We ran PET-OMat-S (machine-learned potential) on hexagonal ordered Sn$_{0.5}$Si$_{0.5}$C (#186) and found that its bulk modulus B is 157 GPa. We ran LDA on the point defect B$_{C}$ in tetragonal MgC$_2$ (#139) (1 in 16) (remark: doubtful) and found that its theoretical largest energy gap near the Fermi level is 0.204 eV.